PET-OMAD-S (machine-learned potential) run on SrIn2Bi (Pmmn), (100) surface, 7.3 Å film finished: surface energy = 0.39 J/m2
rev-vdW-DF2 run on tetragonal SnGeO4 (#109), (1 1 0) face, 9.2 Å slab (remark: doubtful: it includes the strain energy of another functional's geometry) finished: surface energy = 1.22 J/m2
mBEEF run on monoclinic Na3Tl2Br5 (#12), (1 0 0) face, 12.6 Å slab (remark: doubtful: it includes the strain energy of another functional's geometry) finished: surface energy = 0.21 J/m2
PBEsol run on rhombohedral SrLa2P (#160), (11-20) face, 8.1 Å slab finished: surface energy = 0.77 J/m2